At the optB88-vdW//rev-vdW-DF2 level, Co(PF3)4 adsorbed on Co/Si-terminated CoSi(100) precovered with 5.1 P per nm² (1.56 nm² cell) (remark: the same calculation in rev-vdW-DF2 missed its lab check on clean surfaces; the surface itself rearranges; an adsorbed state may be short-lived; it binds differently on the clean surface) shows an adsorption energy difference from the bare surface (positive if weaker) of 0.67 eV.